Simulation summary

We ran r2SCAN on CaMgHgPb (F-43m) and found that its states at Fermi level with spin-orbit coupling is 0.05 per eV per atom. When Ga3 Rh2 Sr1 (Cmcm) is calculated with r2SCAN, the shear modulus is 45.1 GPa, the Young's modulus is 118 GPa, the Poisson ratio is 0.31, the density is 7.46 g/cm³, the hydrostatic bulk modulus is 99.0 GPa and the universal anisotropy index is 0.66. We ran r2SCAN shifted to the HSE06 gap on F13 K1 Sb4 (I4̄) and found that its refractive index at 589 nm (across c) is 1.65 and its refractive index at 589 nm (along c) is 1.68. When Co1 Ni3 S4 (P4̄3m) is calculated with r2SCAN, the calculated band gap is 0.0 eV.